- lanthanum nickel antimonide (LaNiSb) in F-43m, cubic: PBEsol m$_h$* (harmonic average over directions) 0.261 mₑ, Voigt–Reuss–Hill shear modulus 41.74 GPa, E$_{Hill}$ 108.3 GPa, elastic constant C$_{11}$ 197.4 GPa, elastic constant C$_{12}$ 35.08 GPa
- CsScTe2 in C2/c: r²SCAN (remark: doubtful) m$_h$* (harmonic average over directions) 1.195 mₑ
- Li$_2$CdSnSe$_2$Te$_2$ in C2, monoclinic: r²SCAN m$_h$* (harmonic average over directions) 0.473 mₑ
- BaCaMgTe3 in Cmcm: GLLB-SC m$_h$* (harmonic average over directions) 0.542 mₑ
- In2Ga2SbAs3 in Cm: HSE06 m$_h$* (harmonic average over directions) 0.072 mₑ
- Al$_4$NP$_2$As in P-4m2, tetragonal: BEEF-vdW (remark: doubtful) m$_h$* (harmonic average over directions) 0.330 mₑ
- strontium yttrium oxide in Fd-3m, cubic: mTASK m$_h$* (harmonic average over directions) 1.620 mₑ
- Cd4ZnTe5 in I-4m2: r²SCAN m$_h$* (harmonic average over directions) 0.222 mₑ